[LAK on r2SCAN geometries] amorphous In₂O₃ (a-In₂O₃), O atom (bonded to 4 In; 2.79 Å from the defect) at an O vacancy holding two H (charge 0; as two H on metals; the missing O was bonded to 4 In; nearest metals In at 2.1 Å, In at 2.4 Å, In at 2.7 Å, In at 2.8 Å and In at 3.5 Å) (remark: such values missed their lab check; a learned potential made the glass; includes a lasting rearrangement of the glass; the sign means little, as η is near 1): electric quadrupole coupling constant C_Q of the O-17 nucleus = -2.43 MHz